DFT results

1. hexagonal TiPtAl [P63/mmc]: r2SCAN hyperbolic window width ΔE 0.00 eV, metric chroma (C*) 3, CIE 1976 lightness (L*) 78, a* value 2, b* 2, lowest principal plasma energy 3.76 eV